DFT results

* amorphous Ga-Zn mixed oxide with a molar Ga-to-Zn ratio of 1:5, Zn atom (bonded to 4 O; 2.55 Å from the defect) at interstitial H (charge -1; as a hydroxyl; nearest metals Zn at 2.4 Å, Zn at 2.5 Å, Zn at 2.5 Å, Zn at 2.6 Å and Ga at 2.8 Å): HSE06 on r²SCAN geometries (remark: such values missed their lab check; a learned potential made the glass; metals trap two of the electrons, and in HSE06 such forms are almost never as stable as charge +1; includes a lasting rearrangement of the glass) C_Q(⁶⁷Zn) 30.0 MHz
* amorphous In-Zn oxide (In:Zn = 1:2), Zn atom (bonded to 5 O; to 4 O without the defect; 3.19 Å from the defect) at an O vacancy (charge +2; the missing O was bonded to 2 In and 2 Zn; nearest metals Zn at 1.7 Å, In at 2.2 Å, In at 2.3 Å, Zn at 2.9 Å and Zn at 3.2 Å): LAK on r²SCAN geometries (remark: such values missed their lab check; a learned potential made the glass; the sign means little, as η is near 1) C_Q(⁶⁷Zn) -14.4 MHz